Crystal  Symmetry  Case  Theory  Result
SiC (silicon carbide)  C2/m  under uniaxial strain of -1.2% in the [100] direction  PET-OMat-S (machine-learned potential)  strain energy 1.860 meV atom⁻¹; applied uniaxial stress (σ > 0 for tension) -4.498 GPa
ordered CuIn₀.₅Ga₀.₅S₂  I4̄  sheared by +3.6% between the [001] and [110] axes  r²SCAN+D3(BJ)-ATM  strain energy 3.612 meV atom⁻¹; stress in shear 1.635 GPa